cubic Y2O3 (Ia-3), Sb on Y's site, charge -3, spin 1/2, on the Y site with 6 O at a mean 2.28 Å, about C2 symmetry, nucleus: Y with 6 O at 2.18 to 2.37 Å, 3.29 Å from the atom with the most spin, mean of 2 alike | HSE06 (remark: this charge is never the stable one; the isotropic part lacks core polarization) | ⁸⁹Y isotropic hyperfine coupling constant -5.77 MHz | anisotropic ⁸⁹Y hyperfine parameter b (A∥ = a + 2b) -0.72 MHz
2H-AlN, point defect Y_Al, charge +1, spin 1/2, about Cs symmetry, nucleus: Y with 5 N at 2.14 to 2.84 Å, part of the defect, 2.21 Å from the atom with the most spin | r²SCAN on HSE06 geometries (remark: the isotropic part lacks core polarization) | ⁸⁹Y isotropic hyperfine coupling constant -0.78 MHz | anisotropic ⁸⁹Y hyperfine parameter b (A∥ = a + 2b) -13.9 MHz